Simulation summary

Q: What does harmonic transition-state theory on RPBE//rev-vdW-DF2 give for conversion of surface-bound cyclo[CCCH2CH2CCHCH2CH2] to cyclo[CCCH2CH2CCCH2CH2] by O adatoms, with OH* as co-product, on Ir(211) (remark: a much lower path may exist)?
A: The 200 °C forward rate constant per site at unit coverages, log10(k/s⁻¹) is -10.7, the 300 °C forward rate constant per site at unit coverages, log10(k/s⁻¹) is -6.6, the 400 °C forward rate constant per site at unit coverages, log10(k/s⁻¹) is -3.6 and the log10 kb (s⁻¹ per site, unit coverages) at 300 °C is 0.9.

Task: estimate the optB88-vdW//r2SCAN+rVV10 result for the reaction NH2* + EtOH → OEt* + NH3 (EtOH = ethanol) on a-Si3N4 with 4.3 NH2/nm² and 4.3 NH/nm² (1.16 nm² cell) (remark: r2SCAN+rVV10 missed its lab check on barriers; its edge-sharing tetrahedra may be unusually reactive; one patch of a glass that a learned potential made; the slab has a lower form).
Answer: Ea from the adsorbed state 1.57 eV and ΔE‡ relative to the separated reactants 0.67 eV